Simulation summary

Task: estimate the r2SCAN meta-GGA result for Hg<sub>4</sub>SiS<sub>6</sub> in Cc.
Answer: m<sub>e</sub>* 0.15 m₀

Task: estimate the r2SCAN+rVV10 result for NpTl<sub>4</sub>S<sub>4</sub> in C2/m.
Answer: m<sub>e</sub>* 5.40 m₀

Q: What does r2SCAN+U give for MnCuP<sub>2</sub>O<sub>7</sub> in C2?
A: The m<sub>e</sub>* is 5.80 m₀.

Q: What does r2SCAN+rVV10 give for SnSHI in C2/m?
A: The m<sub>e</sub>* is 0.39 m₀.